DFT results

compound & space group & case & theory & remark & result \\
\hline
Fe2Ga2O5 & P-3m1, #164 & non-spin-polarized & LDA & - & DOS near E_F (about ±0.4 eV) 1.138 states/eV per atom \\
C10H18Br2N4S2Sn & P-1 & -2.4% uniaxial strain along [010] & HISS & doubtful: the cells may differ in a second way, such as a distortion that only some of them made, so their differences needn't come from the stated change & computed E_g^dir 4.935 eV; hole eff. mass (directional harmonic avg.) 2.717 m₀ \\
CsPbInCl6 & P312, #149 & +0.75% (0001) biaxial strain & MACE-MPA-0 (machine-learned potential) & - & elastic strain energy 0.379 meV per atom; mean in-plane normal stress in the tension-positive convention 0.201 GPa \\
Mg3Hg3Se2Te4 & P3m1, #156 & - & PBEsol+U & - & computed band gap E_g 0.00 eV \\